Relaxed structures from a DFT study of HfCp(NMe2)3 adsorbed on 4H-SiC(0001), with one OH on each top Si atom

They can include metastable forms and reference structures, such as a clean host or a free molecule. Learned potentials proposed many of the starting structures, and made any amorphous part.

A slab (C59H47HfN3O12Si48), relaxed in r2SCAN+rVV10 with the first 36 atoms held:
170
Lattice="10.6518 0 0 -5.3259 9.2248 0 0 0 35" pbc="T T F"
H 0 0 5
H 5.326 0 5
H 2.663 1.538 5
H 7.989 1.538 5
H 0 3.075 5
H 5.326 3.075 5
H -2.663 4.613 5
H 2.663 4.613 5
H 0 6.15 5
H 5.326 6.15 5
H -2.663 7.688 5
H 2.663 7.688 5
C 0 0 6.098
C 5.326 0 6.098
C 2.663 1.537 6.098
C 7.989 1.537 6.098
C 0 3.075 6.098
C 5.326 3.075 6.098
C -2.663 4.612 6.098
C 2.663 4.612 6.098
C 0 6.15 6.098
C 5.326 6.15 6.098
C -2.663 7.687 6.098
C 2.663 7.687 6.098
Si 3.551 0 6.729
Si 8.877 0 6.729
Si 0.888 1.537 6.729
Si 6.213 1.537 6.729
Si -1.775 3.075 6.729
Si 3.551 3.075 6.729
Si 0.888 4.612 6.729
Si 6.213 4.612 6.729
Si -1.775 6.15 6.729
Si 3.551 6.15 6.729
Si -4.438 7.687 6.729
Si 0.888 7.687 6.729
C 3.551 0.001 8.617
C 8.877 0.002 8.617
C 0.888 1.536 8.617
C 6.214 1.537 8.617
C -1.775 3.077 8.617
C 3.551 3.076 8.617
C 0.888 4.612 8.617
C 6.214 4.612 8.617
C -1.775 6.152 8.617
C 3.551 6.152 8.617
C -4.438 7.686 8.617
C 0.888 7.686 8.617
Si 2.663 1.539 9.246
Si 7.989 1.54 9.246
Si 0 3.074 9.245
Si 5.326 3.074 9.247
Si -2.663 4.614 9.246
Si 2.664 4.615 9.246
Si 0 6.149 9.246
Si 5.326 6.148 9.246
Si -2.663 7.689 9.247
Si 2.663 7.689 9.246
Si -5.325 9.223 9.247
Si 0 9.223 9.246
C 2.663 1.542 11.128
C 7.99 1.543 11.129
C 0 3.071 11.128
C 5.327 3.072 11.131
C -2.662 4.618 11.129
C 2.664 4.618 11.129
C 0 6.146 11.129
C 5.327 6.145 11.13
C -2.663 7.692 11.13
C 2.664 7.693 11.129
C 0.001 9.22 11.128
C 5.327 9.22 11.13
Si 1.776 0.007 11.765
Si 7.102 0.008 11.763
Si 4.439 1.531 11.762
Si 9.765 1.532 11.764
Si 1.775 3.082 11.761
Si 7.103 3.083 11.765
Si -0.887 4.607 11.764
Si 4.439 4.608 11.768
Si -3.55 6.157 11.766
Si 1.775 6.157 11.762
Si -0.888 7.682 11.766
Si 4.439 7.68 11.764
C 1.782 0.019 13.658
C 7.107 0.019 13.654
C 4.445 1.52 13.651
C 9.77 1.521 13.656
C 1.781 3.094 13.65
C 7.109 3.094 13.657
C -0.88 4.596 13.656
C 4.444 4.597 13.664
C -3.545 6.167 13.656
C 1.779 6.169 13.652
C -0.883 7.672 13.659
C 4.444 7.669 13.655
Si 2.678 1.561 14.258
Si 8.002 1.558 14.266
Si 0.014 3.055 14.263
Si 5.339 3.054 14.262
Si -2.648 4.634 14.266
Si 2.672 4.634 14.265
Si 0.013 6.132 14.266
Si 5.339 6.132 14.273
Si -2.652 7.707 14.271
Si 2.674 7.708 14.257
Si -5.315 9.204 14.264
Si 0.012 9.206 14.264
O 8.103 1.633 15.917
O 2.794 1.66 15.904
O 0.12 2.975 15.913
O 5.441 2.96 15.909
O -2.537 4.712 15.914
O 2.751 4.713 15.91
O 0.116 6.054 15.916
O 5.494 6.088 15.916
O -2.538 7.772 15.92
O 2.771 7.789 15.906
O -5.221 9.121 15.91
O 0.124 9.133 15.913
H 2.001 2.037 16.317
H 7.301 1.995 16.327
H -0.68 2.609 16.321
H 4.647 2.573 16.313
H 1.94 5.067 16.308
H 7.332 5.106 16.33
H -0.688 5.691 16.322
H 1.983 8.194 16.306
H 4.671 8.671 16.31
H -0.667 8.764 16.337
H 4.726 5.816 16.441
H -3.357 8.05 16.363
H 6.144 4.177 17.895
H 8.857 0.165 18.01
H 2.078 0.528 17.951
H 3.783 3.911 18.08
H 2.284 7.029 18.287
H 0.43 0.869 18.477
H -2.115 7.716 18.685
C 1.395 0.486 18.809
C 6.18 4.734 18.84
H 6.985 5.471 18.762
C 3.325 8.884 18.942
C 3.835 4.4 19.062
N 4.903 5.377 19.119
C 2.642 7.655 19.091
H 2.866 4.862 19.252
N -4.038 8.36 19.326
H 1.8 1.173 19.57
H 6.456 4.018 19.631
C -2.699 7.858 19.608
H 3.979 3.605 19.812
Hf 5.005 7.244 19.964
H -2.736 6.907 20.142
C 8.98 0.134 20.237
H -2.14 8.566 20.239
H 9.514 1.046 20.461
C 2.553 7.368 20.473
H 2.105 6.49 20.915
C 3.177 8.424 21.183
H 5.14 4.665 21.73
N 5.77 6.662 21.767
H -4.151 8.59 22.166
H 3.279 8.492 22.255
C 5.538 5.4 22.431
C -4.327 7.64 22.678
H 6.47 4.995 22.855
H -3.364 7.302 23.09
H 4.824 5.495 23.266
H 5.66 7.836 23.536

A slab (C59H47HfN3O12Si48), relaxed in r2SCAN+rVV10 with the first 36 atoms held:
170
Lattice="10.6518 0 0 -5.3259 9.2248 0 0 0 35" pbc="T T F"
H 0 0 5
H 5.326 0 5
H 2.663 1.538 5
H 7.989 1.538 5
H 0 3.075 5
H 5.326 3.075 5
H -2.663 4.613 5
H 2.663 4.613 5
H 0 6.15 5
H 5.326 6.15 5
H -2.663 7.688 5
H 2.663 7.688 5
C 0 0 6.098
C 5.326 0 6.098
C 2.663 1.537 6.098
C 7.989 1.537 6.098
C 0 3.075 6.098
C 5.326 3.075 6.098
C -2.663 4.612 6.098
C 2.663 4.612 6.098
C 0 6.15 6.098
C 5.326 6.15 6.098
C -2.663 7.687 6.098
C 2.663 7.687 6.098
Si 3.551 0 6.729
Si 8.877 0 6.729
Si 0.888 1.537 6.729
Si 6.213 1.537 6.729
Si -1.775 3.075 6.729
Si 3.551 3.075 6.729
Si 0.888 4.612 6.729
Si 6.213 4.612 6.729
Si -1.775 6.15 6.729
Si 3.551 6.15 6.729
Si -4.438 7.687 6.729
Si 0.888 7.687 6.729
C 3.551 0.001 8.617
C 8.877 0.001 8.617
C 0.888 1.536 8.617
C 6.214 1.536 8.617
C -1.775 3.076 8.617
C 3.551 3.076 8.617
C 0.888 4.611 8.617
C 6.214 4.611 8.617
C -1.775 6.151 8.617
C 3.551 6.151 8.617
C -4.438 7.686 8.617
C 0.888 7.686 8.617
Si 2.663 1.539 9.246
Si 7.989 1.54 9.245
Si 0 3.074 9.246
Si 5.326 3.074 9.247
Si -2.663 4.614 9.246
Si 2.664 4.614 9.246
Si 0 6.148 9.246
Si 5.326 6.148 9.247
Si -2.663 7.689 9.246
Si 2.663 7.689 9.246
Si -5.325 9.223 9.246
Si 0 9.223 9.246
C 2.663 1.542 11.13
C 7.989 1.543 11.128
C 0 3.071 11.128
C 5.326 3.071 11.131
C -2.663 4.617 11.129
C 2.664 4.617 11.13
C 0 6.145 11.129
C 5.326 6.145 11.131
C -2.662 7.692 11.13
C 2.664 7.692 11.128
C 0.001 9.22 11.128
C 5.327 9.22 11.13
Si 1.776 0.006 11.765
Si 7.102 0.007 11.762
Si 4.439 1.53 11.763
Si 9.764 1.532 11.763
Si 1.775 3.081 11.764
Si 7.102 3.082 11.765
Si -0.888 4.606 11.765
Si 4.439 4.606 11.767
Si -3.55 6.156 11.765
Si 1.776 6.156 11.762
Si -0.887 7.681 11.763
Si 4.438 7.681 11.764
C 1.781 0.016 13.659
C 7.108 0.018 13.653
C 4.444 1.519 13.654
C 9.77 1.522 13.653
C 1.78 3.092 13.655
C 7.108 3.092 13.658
C -0.884 4.595 13.657
C 4.444 4.595 13.662
C -3.545 6.167 13.656
C 1.781 6.167 13.653
C -0.882 7.67 13.654
C 4.443 7.671 13.657
Si 2.675 1.558 14.263
Si 8.003 1.557 14.264
Si 0.012 3.055 14.265
Si 5.339 3.053 14.265
Si -2.652 4.633 14.271
Si 2.673 4.632 14.266
Si 0.012 6.129 14.262
Si 5.339 6.132 14.267
Si -2.651 7.706 14.268
Si 2.673 7.706 14.261
Si -5.314 9.207 14.263
Si 0.014 9.204 14.261
O 2.785 1.645 15.91
O 8.114 1.627 15.913
O 0.111 2.977 15.915
O 5.441 2.959 15.913
O -2.547 4.705 15.921
O 2.761 4.709 15.913
O 0.118 6.043 15.911
O 5.467 6.074 15.913
O -2.506 7.764 15.909
O 2.758 7.784 15.913
O -5.223 9.142 15.911
O 0.128 9.122 15.91
H 1.992 2.02 16.323
H 7.317 1.983 16.336
H -0.692 2.613 16.322
H 4.65 2.565 16.313
H 1.959 5.081 16.313
H 7.32 5.092 16.341
H -0.677 5.661 16.317
H 1.959 8.173 16.305
H -0.659 8.73 16.323
H 4.615 8.804 16.315
H 4.689 5.714 16.365
H -3.294 8.015 16.415
H 4.705 4.301 17.893
H 3.521 0.254 17.983
H -1.184 7.131 17.96
H 3.772 7.884 18.105
H 0.225 0.65 18.326
H 3.818 5.699 18.52
H 6.951 3.799 18.71
C 4.494 4.89 18.795
C 3.172 0.09 19.012
H -2.008 5.979 19.011
C -1.624 7.002 18.957
C 4.161 8.29 19.028
C 10.417 0.121 19.148
H 2.416 0.845 19.225
N -2.674 7.978 19.2
N 5.714 5.388 19.397
H 3.952 4.22 19.483
C 6.606 4.264 19.648
H 4.031 0.28 19.676
H -0.809 7.093 19.693
Hf 6.259 7.262 20.058
H 6.095 3.479 20.226
H 7.481 4.573 20.222
C 3.83 7.846 20.332
C 0.016 0.327 20.525
H 3.152 7.041 20.576
H 0.696 1.051 20.949
C 4.558 8.628 21.259
N -3.578 6.714 21.849
H -1.895 7.96 21.809
H 5.492 5.391 22.251
H 4.532 8.53 22.334
C -2.444 7.324 22.505
C 6.344 5.854 22.757
H -1.749 6.562 22.892
H 6.982 5.043 23.14
H -2.747 7.943 23.366
H 5.961 6.402 23.633
